Zn3STe2 in P3m1 | DFT-PBEsol (remark: doubtful: the gap is so narrow that the bands may be inverted) | electron effective mass 0.11 mₑ
Ag3Li4 in I4/mmm, using the Mg4Ag3 cell parameters | DFT-PBEsol | theoretical Eg 0.00 eV